Calculations on a rearranged form of bare monoclinic ZrO2(001), after adsorbing 5.6 HBr per nm² (1.07 nm² cell) with r²SCAN+rVV10 (remark: a rebuilt layer, which a real surface needn't reach; from a provisional projection) yield a mean H-O ICOHP for added H bonded to 1 O of -9.02 eV and a mean H-O bond order (ICOBI) for added H bonded to 1 O of 0.74. With r²SCAN+rVV10, we obtain for HBr-covered rutile SnO₂(110) (0.8 HBr/nm², initially bare) (1.29 nm² cell) (remark: from a provisional projection; sensitive to the slab's thickness) a mean H-O ICOHP for added H bonded to 1 O of -9.00 eV and a mean H-O bond order (ICOBI) for added H bonded to 1 O of 0.75. With r²SCAN+rVV10, we obtain for tetragonal SrTiO₃(001) with a SrO top layer, initially bare, after 9.9 HBr per nm² are adsorbed (1.21 nm² cell) (remark: a lower structure may exist; a rebuilt layer, which a real surface needn't reach; from a provisional projection) a mean H-O ICOHP for added H bonded to 1 O of -9.38 eV and a mean H-O bond order (ICOBI) for added H bonded to 1 O of 0.77.